Formula, Symmetry, Case, Theory, Strain energy per atom [meV/atom], Mean in-plane stress (negative in compression) [GPa]
ordered RuGe0.75Si0.25, R3, (0001) in-plane biaxial strain of -2.25%, PBEsol, 19.65, -10.05
ordered Cd0.25Zn0.75O, Cm, (001) in-plane biaxial strain of +2.25%, SevenNet-l3i5 (machine-learned potential), 6.132, 3.274
Mg3ZnO4, Pmm2, -1.5% biaxial strain in the (010) plane, PET-OMat-S (machine-learned potential), 4.033, -3.866
ordered Mg0.5Cd0.5Se0.75Te0.25, Cm, "under biaxial strain of +2.4% in the (001) plane, other dimensions fixed", PBE+D3(BJ), 10.07, 2.270